Se (Pm-3m)
functional: rev-vdW-DF2
bulk modulus B_0: 72 GPa
experimental value: Se (P3121): bulk modulus = 8.3 GPa (298 K)